CdSb (cadmium antimonide) (space group No. 61), (0 1 0) facet, 8.3 Å thick; LDA (remark: doubtful: it includes the strain energy of another functional's geometry); surface energy: 0.48 J m-2